[r²SCAN] BaPbBr3Cl (space group P21/m): density = 5.51 g/cm³, energy above competing phases = 27 meV/atom, cohesive energy = 3.59 eV/atom
[r²SCAN] CuMgAuO₄ (space group #74): density = 6.21 g/cm³, cohesive energy = 3.96 eV/atom
[r²SCAN] rock-salt zirconium monosulfide, non-spin-polarized: density = 5.74 g/cm³, states at Fermi level = 0.663 per eV per atom
[r²SCAN] Na₃Y(BO₃)₂ (space group #14): density = 3.19 g/cm³, energy above competing phases = 27 meV/atom, cohesive energy = 5.73 eV/atom
[r2SCAN+rVV10] Li₂C₆I (space group #160): density = 3.10 g/cm³, energy above competing phases = 10 meV/atom, cohesive energy = 5.98 eV/atom, states at Fermi level = 0.19 per eV per atom
[r2SCAN+rVV10] TlBa₂BiS₄ (space group #12): density = 5.57 g/cm³, energy above competing phases = -1 meV/atom, cohesive energy = 4.19 eV/atom
[r²SCAN] LuPd2B2C (space group I4/mmm): density = 9.40 g/cm³, energy above competing phases = 132 meV/atom, cohesive energy = 5.90 eV/atom, states at Fermi level = 0.46 per eV per atom
[r²SCAN] La₇Pt₃ (space group #186): density = 8.43 g/cm³, energy above competing phases = -22 meV/atom, cohesive energy = 5.30 eV/atom, states at Fermi level = 0.99 per eV per atom